PBE0-D3(BJ)//ωB97X-D3(BJ) run on gas-phase dissociative ionization e⁻ + PhCOOH → Ph + HOCO⁺ + 2 e⁻, parent molecule: benzoic acid finished: thermochemical threshold E_th(0 K) = 12.63 eV
PBE0-D3(BJ)//ωB97X-D3(BJ) run on dissociative electron attachment to gas-phase RuOCl2 yielding RuOCl⁻ + Cl (remark: not checked against measurements; a ground state's spin is unsure) finished: thermochemical threshold E_th(0 K) = 1.02 eV
B2GP-PLYP-D3(BJ)//ωB97X-D3(BJ) run on gas-phase DEA reaction InO(OH) + e⁻ → In(OH) + O⁻ (remark: not checked against measurements) finished: thermochemical threshold E_th(0 K) = 0.97 eV
PBE0-D3(BJ)//ωB97X-D3(BJ) run on gas-phase dissociative electron attachment e⁻ + AlCl(SMe) → Al(SMe) + Cl⁻ (remark: not checked against measurements) finished: thermochemical threshold E_th(0 K) = -0.08 eV
B2GP-PLYP-D3(BJ)//ωB97X-D3(BJ) run on gas-phase dissociative ionization e⁻ + AlH(iPr) → Al(iPr) + H⁺ + 2 e⁻ (remark: not checked against measurements) finished: thermochemical threshold E_th(0 K) = 15.55 eV
CCSD(T)//ωB97X-D3(BJ) run on gas-phase dissociative ionization e⁻ + nBuOH → CH3CH2CH2CH2O + H⁺ + 2 e⁻, parent molecule: 1-butanol finished: thermochemical threshold E_th(0 K) = 18.03 eV
r²SCAN-D4//ωB97X-D3(BJ) run on gas-phase ion-pair formation e⁻ + FeCp(CO)2 → FeCp(CO)⁻ + CO⁺ + e⁻ (remark: not checked against measurements) finished: thermochemical threshold E_th(0 K) = 14.94 eV
CCSD(T)//ωB97X-D3(BJ) run on gas-phase dissociative ionization e⁻ + AsMe2(SMe) → AsMe2⁺ + SMe + 2 e⁻ (remark: not checked against measurements) finished: thermochemical threshold E_th(0 K) = 10.47 eV
r²SCAN-D4//ωB97X-D3(BJ) run on electron-induced heterolytic cleavage InCl2(NSi2H6) → InCl(NSi2H6)⁺ + Cl⁻ in the gas phase (remark: not checked against measurements) finished: thermochemical threshold E_th(0 K) = 7.64 eV
r²SCAN-D4//ωB97X-D3(BJ) run on gas-phase dissociative electron attachment e⁻ + ScCl2(OiPr) → ScCl(OiPr)⁻ + Cl (remark: not checked against measurements) finished: thermochemical threshold E_th(0 K) = 4.36 eV
ωB97M-V//ωB97X-D3(BJ) run on gas-phase dissociative electron attachment e⁻ + GeMe(OH)2 → Ge(OH)2 + CH3⁻ (remark: not checked against measurements) finished: thermochemical threshold E_th(0 K) = 0.88 eV
PBE0-D3(BJ)//ωB97X-D3(BJ) run on gas-phase electron-impact dissociative ionization e + Ru(OAc)3 → Ru(OAc)2⁺ + OAc + 2e (remark: not checked against measurements) finished: thermochemical threshold E_th(0 K) = 10.91 eV